r²SCAN predicts that N incorporated on the O sublattice in m-HfO₂ (4-fold Hf-coordinated O site, mean distance 2.20 Å, total magnetic moment 1 μB for q = 0 and 0 μB for q = -1, metastable configuration for q = 0) (remark: one charge is never the lowest (negative U); this method missed its lab check) has a (-1/0) acceptor level above the valence band of 0.79 eV and a (-1/0) acceptor level below the conduction band of 3.80 eV.